Within DFT-LDA, berndtite (SnS2) in P-3m1 ((0001)-plane biaxial strain: -0.8%) is found to have a volume per atom of 21.3 Å³ per atom.